Computed values

Task: estimate the WC result for 2H-Ag(0001) surface (7.3 Å thick) (remark: doubtful).
Answer: DOS near EF (about ±0.2 eV) 0.312 states/eV per atom

Task: estimate the PBEsol result for CrO4Ta(0 1 0) surface in Cmmm (9.8 Å thick).
Answer: DOS near EF (about ±0.2 eV) 0.178 states/eV per atom and spin polarization near the Fermi level 99.89 %

Task: estimate the PBE+D3(BJ) result for a nanosheet of 2H-NbS2 in P63/mmc (2 monolayers).
Answer: DOS near EF (about ±0.2 eV) 0.852 states/eV per atom

Q: What does r2SCAN+D3(BJ)+SOC give for rock salt LuS(0 0 1) surface in Fm-3m (10.6 Å thick)?
A: The DOS near EF (about ±0.2 eV) is 0.451 states/eV per atom.

Task: estimate the PBE result for Co2Cu(0 0 1) surface in P2/m (6.2 Å thick).
Answer: DOS near EF (about ±0.2 eV) 0.976 states/eV per atom, spin polarization near the Fermi level -65.50 % and max. atomic spin moment ms 1.791 μ_B

Task: estimate the PBEsol result for a film with its surfaces parallel to the (0001) planes of Mg3Sn (roughly 10 Å in thickness, outermost Mg sites occupied by Zn) (remark: doubtful).
Answer: DOS near EF (about ±0.2 eV) 0.463 states/eV per atom

Q: What does r²SCAN give for AuGa(0 0 1) surface in Pnma (12.6 Å thick) (remark: doubtful)?
A: The DOS near EF (about ±0.2 eV) is 0.308 states/eV per atom.

Task: estimate the PBEsol result for Al3Cu2(10-11) surface in P-3m1 (8.8 Å thick).
Answer: DOS near EF (about ±0.2 eV) 0.384 states/eV per atom

Task: estimate the LDA result for VS2 in P-3m1.
Answer: DOS near EF (about ±0.2 eV) 0.681 states/eV per atom and average Fermi velocity 3.454 10⁵ m/s

Q: What does LDA (VWN) give for a nanosheet of Te2Zr in P-3m1 (thickness 1 layer)?
A: The DOS near EF (about ±0.2 eV) is 0.352 states/eV per atom.

Q: What does PBEsol give for B2FeNi(0 1 0) surface in Pmn21 (5.1 Å thick) (remark: doubtful)?
A: The DOS near EF (about ±0.2 eV) is 0.873 states/eV per atom.

Q: What does r²SCAN give for B2CLuNi2(1 0 0) surface in I4/mmm (6.9 Å thick)?
A: The DOS near EF (about ±0.2 eV) is 0.460 states/eV per atom.

Task: estimate the PBEsol result for NiPdSi(0 1 0) surface in Amm2 (16.9 Å thick).
Answer: DOS near EF (about ±0.2 eV) 0.315 states/eV per atom

Task: estimate the PBE result for mitrofanovite Pt3Te4(10-11) surface (6.9 Å thick).
Answer: DOS near EF (about ±0.2 eV) 0.434 states/eV per atom

Q: What does r²SCAN give for the (100) surface of MnP-type IrSi in Pnma (5.6 Å film)?
A: The DOS near EF (about ±0.2 eV) is 0.774 states/eV per atom.

Q: What does r²SCAN give for GdScSi2(0 1 0) surface in Amm2 (12.5 Å thick)?
A: The DOS near EF (about ±0.2 eV) is 0.594 states/eV per atom, the spin polarization near the Fermi level is 14.55 % and the max. atomic spin moment ms is 7.271 μ_B.

Task: estimate the r2SCAN+rVV10 result for the (100) surface of FeB-type HfSi in Pnma (6.9 Å film).
Answer: DOS near EF (about ±0.2 eV) 0.407 states/eV per atom

Task: estimate the revPBE result for C3HfTa2(10-10) surface in P-3m1 (5.5 Å thick).
Answer: DOS near EF (about ±0.2 eV) 0.506 states/eV per atom

Q: What does optB88-vdW give for a film with its surfaces parallel to the (010) planes of CoFe (thickness ≈ 10 Å, indexed as {110} in the underlying cubic cell, Ru substituted for the outermost Fe)?
A: The DOS near EF (about ±0.2 eV) is 1.328 states/eV per atom, the spin polarization near the Fermi level is -36.60 % and the max. atomic spin moment ms is 2.521 μ_B.

Q: What does PBEsol give for L10 AgAu?
A: The DOS near EF (about ±0.2 eV) is 0.288 states/eV per atom and the average Fermi velocity is 12.53 10⁵ m/s.

Q: What does PBE give for B3Ru2(10-10) surface in P63/mmc (10.0 Å thick)?
A: The DOS near EF (about ±0.2 eV) is 0.334 states/eV per atom.

Task: estimate the vdW-DF result for CNTi2(11-20) surface in R-3m (7.6 Å thick).
Answer: DOS near EF (about ±0.2 eV) 0.348 states/eV per atom

Task: estimate the vdW-DF-cx result for TaTi(0 1 0) surface in Cmmm (4.6 Å thick).
Answer: DOS near EF (about ±0.2 eV) 1.908 states/eV per atom

Q: What does LDA give for GaInNSb in R3m?
A: The DOS near EF (about ±0.2 eV) is 0.217 states/eV per atom.

Task: estimate the PBE result for IrPt(11-20) surface in R-3m (5.5 Å thick).
Answer: DOS near EF (about ±0.2 eV) 1.754 states/eV per atom

Task: estimate the PBEsol result for beta-BFe(0 0 1) surface in Pnma (9.9 Å thick).
Answer: DOS near EF (about ±0.2 eV) 0.682 states/eV per atom, spin polarization near the Fermi level -52.37 % and max. atomic spin moment ms 2.012 μ_B

Task: estimate the PBEsol result for FeHfSi(0 1 0) surface in Pnma (3.9 Å thick) (remark: doubtful).
Answer: DOS near EF (about ±0.2 eV) 1.069 states/eV per atom

Task: estimate the PBEsol result for AsCdGeP in R3m.
Answer: DOS near EF (about ±0.2 eV) 0.355 states/eV per atom

Q: What does r²SCAN give for rutile-type O2Ru(0 0 1) surface (4.6 Å thick)?
A: The DOS near EF (about ±0.2 eV) is 0.549 states/eV per atom.

Q: What does LDA (VWN) give for the (10-10) surface of Nb2CN in P-3m1 (7.8 Å film)?
A: The DOS near EF (about ±0.2 eV) is 0.486 states/eV per atom.

Q: What does WC give for B2FeW2 in Immm?
A: The DOS near EF (about ±0.2 eV) is 0.558 states/eV per atom.

Task: estimate the LDA result for the (100) surface of Ga3SbS4 in I4/mmm (13.5 Å film).
Answer: DOS near EF (about ±0.2 eV) 0.371 states/eV per atom